Simulation summary

## ZrSiO4 (I41/amd), N on O's site next to P on Si's site, charge 0, Cs symmetry
RPBE at r2SCAN's lattice results
nitrogen–phosphorus bond distance in the defect center: 1.566 Å